Computed values

| Formula | Space group | Case | Theory | d_min(Li–P), q = +4 [Å] | Δr(Li) from the lattice site, q = +4 [Å] | d_min(Li–P), q = +2 [Å] | Δr(Li) from the lattice site, q = +2 [Å] | d_min(Li–P), q = 0 [Å] | Δr(Li) from the lattice site, q = 0 [Å] |
|---|---|---|---|---|---|---|---|---|---|
| InAl3P4 | P-43m | Li on Al's site, an ordered alloy | DD-RSH-CAM | 2.52 | 2.44 | 2.51 | 2.52 | 2.45 | 0.01 |